{"formula": "one nitrogen atom introduced into the amorphous W2C structure", "case": "in one cell, at the most stable site, with nearby atoms W 1.99, W 2.00, W 2.01, W 2.15, W 2.22 Å away, without zero-point energy", "xc": "DFT (r2SCAN)", "remark": "not checked against measurements; a most stable site has a host atom moved to another place, and a lower one may have been missed; a learned potential made the glass", "solution energy E_sol at the lowest-energy site (per atom, referenced to N2 gas) [eV]": -0.88}